Calculated properties

Formula; Symmetry; System; Theory; Remark; Result
gallium(III) nitride; -; hydrogen interstitial defect neighboring a lithium-on-gallium substitution, charge -1, C3v symmetry, local vibrational mode: the 4th highest of 6, mostly of atoms other than the defect's H and Li, in a phonon gap; r2SCAN meta-GGA; -; "normalized kinetic energy distribution (KED) weight in the mode for a neighboring N atom 1.01 Å away from the defect's H 0.47; fractional contribution to the mode's kinetic energy from the largest contributor of 3 nitrogen atoms 1.92 Å from the defect's lithium 0.09; mode kinetic energy fraction on N at 1.92 Å from the defect Li atom (2nd highest value among 3 such neighbors) 0.08; fractional contribution to the mode's kinetic energy from the 3rd largest contributor of 3 nitrogen atoms 1.92 Å from the defect's lithium 0.08; mode kinetic energy fraction on the defect Li 0.07; mode kinetic energy fraction on the defect H 0.03"
amorphous Si₃N₄ surface with 4.3 NH₂ nm⁻² and 4.3 NH nm⁻²; -; "reaction C3H7Cl2Si* + H2 → C3H8Cl2Si + H* at a full inhibitor layer of trichloro(propyl)silane (bound by Si(nPr)Cl3 + H* → SiC3H7Cl2* + HCl; 2.6 per nm²), 1.16 nm² supercell, gas pressure 10 Pa"; transition-state theory on ωB97M-V//r²SCAN+rVV10; "r2SCAN+rVV10 missed its lab check on layers' densities and losses; its edge-sharing tetrahedra may be unusually reactive; one patch of a glass that a learned potential made; the slab has a lower form"; common logarithm of k_des in s⁻¹ for the volatile product at 250 °C 11.8
α-aluminum oxide; -; chromium-on-aluminum substitution, most stable geometry for each charge state; DD-r²SCAN; not checked against measurements; "relaxation volume for q = -1, E_F at the VBM 7.8 Å^3; Ω_rel for q = -1 with E_F at the conduction-band minimum -0.2 Å^3"
(2×1) Ge(100) with one hydrogen atom chemisorbed on each atom of the surface dimers; -; etch step (*Ge)2(*GeH)GeH + H2O(g) → (*Ge)2GeH(OH) + *GeH2 (H2O breaking the Ge-Ge dimer bond), cell area 1.28 nm²; RPBE//r²SCAN+rVV10; r2SCAN+rVV10 missed its lab check on barriers; "E_act (adsorbed reactants → TS) 1.25 eV; E(TS) − E(separated reactants) 1.34 eV; E_a,rev 0.88 eV; effective barrier (largest energy rise from an earlier to a later state along the pathway) 1.34 eV"
low-density a-InGaZnO₄ (ρ = 5.53 g/cm³); -; O atom (bonded to 2 Ga and 2 Zn at 1.88 to 2.26 Å), non-defective cell, melt-quench realization 8; HSE06 on r²SCAN geometries; "such values missed their lab check; a learned potential made the glass; the sign means little, as η is near 1"; NQCC C_Q for ¹⁷O -2.73 MHz
an isolated pair of neutral Cs and Ta atoms; -; lowest electronic state found, head-on collision, by centre-of-mass energy; scalar-relativistic MP2; "not checked against measurements; lacks spin-orbit coupling, which matters here"; "r_min(E = 30 eV) 1.591 angstrom; r_min(E = 100 eV) 1.286 angstrom"
gas-phase electron–GeH₂FCl collision process yielding the GeHFCl⁺ fragment ion, a neutral H atom and 2 free electrons; -; -; CCSD(T)//ωB97X-D3(BJ); not checked against measurements; minimum energy thermochemically required for the reaction at 0 K 12.02 eV
oxygen vacancy near the a-Al₂O₃/a-SiO₂ interface; -; 2-coordinated site (all Si) in amorphous SiO₂, 5.9 Å away from interface 2; HSE06 hybrid DFT; "one site in one model; this method missed its lab check"; a_iso (29Si, atom with the most spin, q = +1) -1139.3 MHz
organosilicate glass (SiCOH) with two methyl groups to three Si (modelled as Si27C18O45H54); -; reaction Si-CH3 + HF → Si-F + CH4 of one molecule with one Si-CH3 bond, at one 1.84 Å bond picked for a low product, with the attacked Si bonded to 3 O and 1 C, and the leaving C to 3 H and 1 Si at angles of 107°, 112° and 113° to the bond, with the molecule beside it, before it reacts; r²SCAN+rVV10; the glass is a bond-switching model; "internuclear distance r between the attacked silicon and the leaving carbon 1.83 angstrom; Si–F distance (attacked atom to the molecule's F) 3.44 angstrom; distance between the F of the molecule and the transferred H 0.96 angstrom; interatomic distance between the departing C and the migrating H 2.98 angstrom"
non-crystalline Ga-Zn oxide of metal composition Ga:Zn = 5:1; -; "O atom (bonded to 3 Ga and 1 Zn; 3.79 Å from the defect) at interstitial H (charge +1; as a hydroxyl; nearest metals Ga at 2.4 Å, Ga at 2.6 Å, Ga at 2.6 Å, Ga at 2.8 Å and Ga at 3.4 Å)"; LAK on r²SCAN geometries; "such values missed their lab check; a learned potential made the glass; includes a lasting rearrangement of the glass"; NQCC C_Q for ¹⁷O -3.74 MHz
HF-covered rutile TiO₂(110) (3.5 HF/nm², initially bare); -; 1.15 nm² supercell; HSE06//r²SCAN+rVV10; "a rebuilt layer, which a real surface needn't reach; sensitive to the slab's thickness"; "valence band maximum of the slab's upper half relative to vacuum -8.53 eV; E_LUMO − E_vac for the upper half of the slab -4.76 eV"
reaction of NH₃ with Si(OSiH₃)₃–OH (model compound for SiO₂) that cleaves the Si–O linkage in aqueous solution; -; associative pathway, 3 additional explicit waters, etchant concentration 1 mol/L; LC-ωPBE-D3(BJ)/SMD//B3LYP-D4; this method missed its lab check; "relative Gibbs energy of intermediate 3 (adduct, 25 °C, separated reactants = 0) 75.1 kJ mol⁻¹; G_rel of the 4th TS (Si–O bond-breaking step, 25 °C, separated reactants as reference) 83.6 kJ mol⁻¹"
aqueous-phase reaction of SiH₂(OSiH₃)–OSiH₃ (HSQ cluster model) with HF plus H₃O⁺ that breaks the Si–O bond; -; 3 additional explicit water molecules, 1 M preassociated etchant, associative pathway; PBE0-D3(BJ)/SMD//B3LYP-D4; "this method missed its lab check; in ωB97M-V/SMD it lies below a neighboring minimum, so is no barrier from that side"; TS2 free energy vs. free reactants (2 H transfers, 25 °C) 57.5 kJ mol⁻¹
bare Mo(110) surface; -; ordered monolayer of the thiol C12H26S (R-SH → RS* + ½ H2, R = dodecyl), 3.58 molecules/nm², 1 per cell; r²SCAN+rVV10 on rev-vdW-DF2 geometries; "this kind of calculation missed its lab check; such changes were mostly too negative"; ΔWF upon coating -1.67 eV
SbI(g) + e⁻ → Sb(g) + I⁻(g); -; -; CCSD(T)//ωB97X-D3(BJ); not checked against measurements; minimum energy thermochemically required for the reaction at 0 K -1.03 eV
hexagonal cadmium sulphide; #186; 1/3[-1-123](11-22) slip, d = 1.34 Å between the atomic planes on either side of the cut; LDA on r²SCAN geometries; not checked against measurements; unstable stacking-fault energy, relaxed only along the normal 1067 mJ/m²
amorphous oxide with a metal composition of In:Ga:Zn = 3:2:1; -; "In atom (bonded to 5 O; to 6 O without the defect; 3.09 Å from the defect) at interstitial H (charge +1; as a hydroxyl; nearest metals Ga at 2.4 Å, In at 2.6 Å, In at 2.9 Å, In at 2.9 Å and In at 3.1 Å)"; HSE06 on r²SCAN geometries; "such values missed their lab check, which had only other elements; a learned potential made the glass; includes a lasting rearrangement of the glass; the sign means little, as η is near 1"; QCC C_Q for In-115 -291 MHz
clean TiN(100) surface; -; reaction APTES → Si(OEt)2(C3H8N)* + OEt* (APTES = (3-aminopropyl)triethoxysilane), surface cell area 1.16 nm²; rev-vdW-DF2//r²SCAN+rVV10; "r2SCAN+rVV10 missed its lab check on barriers; crowded by its periodic images"; "surface reaction barrier starting from the adsorbed state 0.78 eV; apparent barrier (transition state vs. separated reactants) -1.74 eV"
polar orthorhombic (Pca2_1) HfO₂, Al on 3.12% of cation sites, Gd on 3.12% of cation sites, compensating O vacancies on 1.56% of O sites; -; fully relaxed, single Hf₃₀AlGdO₆₃ SQS; r²SCAN+rVV10; not checked against measurements; "VRH bulk modulus 212 GPa; Hill average of the shear modulus, μ_H 108 GPa"
CH₃C(CH₂)OH* dissociation to CH₃C(CH)OH* + H* at the (211) surface of iridium; -; -; harmonic transition-state theory on optB88-vdW//rev-vdW-DF2; the same calculation in rev-vdW-DF2 missed its lab check on barriers; "log10 of the forward rate constant in s⁻¹ at 200 °C 10.7; log10 of the forward rate constant in s⁻¹ at 300 °C 11.2; log10 of the forward rate constant in s⁻¹ at 400 °C 11.6; log10 k_b (s⁻¹ per site, unit coverages) at 300 °C 6.7; log10 of the reaction probability per gas-surface collision at 300 °C 0.0"
(001) slab of Hf₀.₅Zr₀.₅O₂ in the monoclinic P21/c phase between shorted Mo(110) capacitor plates; -; 8 cation planes thick, ordered alloy, clamped to the polar phase's lattice, twofold axis a along the polar phase's long axis, bcc Mo strained to fit the film, abrupt single-domain model; LDA on r²SCAN+rVV10 geometries; the same calculation in HSE06 missed its lab check; "mean electron SBH of the two contacts 0.78 eV; E_F − E_VBM (mean of both interfaces) 2.95 eV"
F⁻-assisted hydrolysis of the Si–N bond in the silicon nitride cluster model Si(OH)₃-N(SiH₃)₂ in aqueous solution; -; 3 more waters included explicitly, 1 mol dm⁻³ etchant, proceeds directly with no adduct; B3LYP-D4/C-PCM; "this method missed its lab check; ωB97M-V's Si-N barriers are far below those from measured etch rates"; Gibbs free energy at 25 °C of the upper point relative to the lower point (points taken from the ωB97M-V barrier) 104.5 kJ mol⁻¹
orthorhombic ScRhSi₂; #62; relaxed using the r2SCAN functional, b the shortest axis and c the longest; r²SCAN + Boltzmann transport with a constant relaxation time; "this method missed its lab check on Hall coefficients for a constant mean free path; may not be converged; so anisotropic that a polycrystal's value can lie far from the mean"; "ordinary R_H at 295 K (H ∥ a, low-field limit, negative if electron-like) -1.12 ×10⁻¹⁰ m³/C; normal Hall coefficient at 295 K (low field along b, negative for n-type conduction) -4.42 ×10⁻¹⁰ m³/C; ordinary weak-field Hall coefficient at 295 K with the field along the c axis (negative for electron-like carriers) 16.1 ×10⁻¹⁰ m³/C; direction-averaged ordinary low-field Hall coefficient R_H at 295 K (negative for electrons) 3.51 ×10⁻¹⁰ m³/C"
Si-Si bond cleavage by aqueous HF in the SiH₂(OH)-Si(GeH₃)₃ cluster model of SiGe; -; 3 extra explicit H2O, [etchant] = 1 M, associative alternative to the lowest pathway found; ωB97M-V/SMD//B3LYP-D4; this method missed its lab check; activation free energy at 25 °C (largest rise from the reactants or any earlier minimum) 69.6 kJ mol⁻¹
dissociation of adsorbed Al(CH₃)₃ into adsorbed Al(CH₃)₂ and CH₃ on the Al-terminated RuAl(100) surface; -; -; harmonic transition-state theory on r²SCAN+rVV10//rev-vdW-DF2; the same calculation in rev-vdW-DF2 missed its lab check on barriers; "log10 of the forward rate constant in s⁻¹ at 200 °C 1.8; log10 of the forward rate constant in s⁻¹ at 300 °C 3.8; log10 of the forward rate constant in s⁻¹ at 400 °C 5.3; log10 k_b (s⁻¹ per site, unit coverages) at 300 °C 7.8; log10 of the reaction probability per gas-surface collision at 300 °C -0.7"
amorphous oxide with a metal composition of In:Ga:Zn = 1:1:4; -; "O vacancy (charge +1; the missing O was bonded to 4 Zn; nearest metals Zn at 1.8 Å, Zn at 1.9 Å, Zn at 2.0 Å, Zn at 3.0 Å and Zn at 3.3 Å)"; HSE06 on r²SCAN geometries; "not checked against measurements; a learned potential made the glass; it may ionize in a larger cell; this form is never the stable one in HSE06"; "standard deviation σ of the entire In, Ga and H hyperfine pattern in ESR 30.0 mT; rms width of the whole ESR spectrum from In, Ga and H hyperfine coupling with the dominant nucleus omitted 24.5 mT; spin PR (fraction of the ~160-atom supercell) 0.065"
O3≡Si• dangling bond near the SiO₂/Si₀.₇₅Ge₀.₂₅(110) interface, with the Si₀.₇₅Ge₀.₂₅ pseudomorphically strained to Si; -; 4.3 Å into the amorphous SiO2 from interface 2, total charge 0, reaction: Si• + H2O → Si-OH + H; RPBE; "one path at one site in one model; an end point may not be fully relaxed; not checked against measurements"; "E_IS relative to neutral DB + H₂O(g) 0.58 eV; TS energy referenced to the separated reactants, neutral dangling bond and gas-phase H₂O 0.62 eV; relative energy of the final state (zero: separated neutral dangling bond and H₂O gas molecule) 0.15 eV"
Cu₂O(100) slab with 5.6 bridge-bonded OH per nm² (native Cu oxide model); -; reaction O-H* + HfCp2Cl2 → O-Hf(C5H5)2Cl* + HCl (HfCp2Cl2 = dichlorobis(cyclopentadienyl)hafnium), surface cell area 1.43 nm²; r²SCAN+rVV10; not checked against measurements; "E(adsorbed products) − E(separated reactants) -0.75 eV; reaction energy from the separated reactants to the separated products -0.37 eV; reaction energy including product desorption, relative to the separated reactants, with the surface annealed -0.55 eV; E_des of the gaseous product 0.38 eV"
gas-phase reaction HCl + Si(CH3)(OSiH3)3 → CH4 + SiCl(OSiH3)3; -; "second reactant: a molecular model of a methyl; surface modeled: a low-k organosilicate"; ωB97X-D3(BJ); -; "ΔS of reaction at 1 bar and 298 K 18.2 J/(mol K); ΔZPVE from reactants to products 6.0 kJ mol⁻¹"
excess Ag atom in non-crystalline Ta₅₀N₃₂O₁₈; -; atom relaxed after insertion at the largest voids, unweighted mean over sites; PBEsol on r²SCAN geometries; "the same calculation in r2SCAN missed its lab check; a learned potential made the glass; other atoms move most in some hops; the glass settled further at some sites; single hops understate the barrier to diffusion"; "lowest single-hop migration barrier 0.91 eV; solution energy at the easiest hop's saddle against bulk Ag 2.82 eV"
Zn/Ti co-substituted wurtzite AlN with cation-site fractions of 12.5% Zn and 12.5% Ti; -; stress-free, Al₃₆Zn₆Ti₆N₄₈ SQS supercell, one configuration, monodomain; DFT (PBEsol); the same calculation in r2SCAN+rVV10 missed its lab check; "piezoelectric strain constant d33 9.9 pm/V; piezoelectric strain constant d31 -3.8 pm/V; piezoelectric strain constant d15 -2.9 pm/V; d33,f piezo coefficient of a clamped thin film (c-axis direction) 6.61 pm/V"
gas-phase reaction Hf(CH3O)(MeCp)2(CH3) + SiH3NHSiH3 → Hf(N(SiH3)2)(CH3O)(MeCp)(CH3) + MeCpH; -; "second reactant: a molecular model of an imide bridge; surface modeled: silicon nitride; MeCpH: 1-methylcyclopentadiene"; transition-state theory with Eckart tunneling on PW6B95-D3(BJ)//ωB97X-D3(BJ); not checked against measurements; "log10 k_HPL at 100 °C (k in cm³/molecule/s) -32.6; log10 k_HPL at 200 °C (k in cm³/molecule/s) -29.3; log10 k_HPL at 300 °C (k in cm³/molecule/s) -27.0; log10 k_HPL at 400 °C (k in cm³/molecule/s) -25.4"